La7Ru2Ge2 (space group Imm2) by DFT (r2SCAN) → CIELAB lightness 80, color coordinate a* 1, b* coordinate in CIELAB colour space 2, colour coordinate C* (CIELAB) 2
Pu2C3-type yttrium sesquicarbide by DFT (r2SCAN) → CIELAB lightness 82, color coordinate a* -9, b* coordinate in CIELAB colour space 33, colour coordinate C* (CIELAB) 34
Ba2AgZn5 (space group Cmcm) by DFT (r2SCAN) → CIELAB lightness 85, color coordinate a* -2, b* coordinate in CIELAB colour space 10, colour coordinate C* (CIELAB) 10
Zr-Rh-In compound ZrRhIn5 (space group P4/mmm, #123) by DFT (r2SCAN) → CIELAB lightness 77, color coordinate a* 1, b* coordinate in CIELAB colour space 0.00, colour coordinate C* (CIELAB) 1